Calculations on the reaction Ir(MeCp)(chd)* → Ir(chd)* + (MeCp)* on Ir(211) precovered with 7.7 O per nm² (1.82 nm² cell, chd: 1,3-cyclohexadiene) with r2SCAN+rVV10//rev-vdW-DF2 (remark: the same calculation in rev-vdW-DF2 missed its lab check on clean surfaces' barriers; an adsorbate's ring lies on the surface, and has nearly left its metal; an adsorbed state may be short-lived; the top lies below the separated reactants or products) yield an activation barrier from the adsorbed reactant of -0.01 eV.
With r2SCAN+rVV10//rev-vdW-DF2, we obtain for the SiH2Cl–H bond-breaking step SiH3Cl* → SiH2Cl* + H* on Ni-terminated δ-Ni2Si(100) (b < a < c) with 5.7 Cl nm⁻² preadsorbed (cell cross-section 1.05 nm^2) (remark: the same calculation in rev-vdW-DF2 missed its lab check on clean surfaces' barriers; the layer rearranges into a higher form than its reference, and a lower one may exist; the barrier may be too high, as the path starts above the reactants' lowest state) an activation barrier from the adsorbed reactant of 0.39 eV.
Calculations on the reaction Si2H6* → 2 SiH3* on Si-terminated tetragonal WSi2(112) precovered with 4.0 N(CH3)2 per nm² (1.24 nm² cell) with rev-vdW-DF2 (remark: this method missed its lab check on clean surfaces' barriers; DFT didn't follow the whole path) yield an activation barrier from the adsorbed reactant of 1.20 eV, a reverse activation barrier from the separately adsorbed products of 1.81 eV, an energy of the transition state relative to the gas-phase reactant of 0.86 eV and an energy of the transition state less that on the clean surface, both relative to the gas of 0.70 eV.
With rev-vdW-DF2, we obtain for the surface reaction HCHO(ad) → HCO(ad) + H(ad) on ethylbenzene-modified Ru(0001) (1.3 molecules nm⁻²) (1.59 nm² cell, PhEt: ethylbenzene) (remark: this method missed its lab check on clean surfaces' barriers) an activation barrier from the adsorbed reactant of 0.16 eV.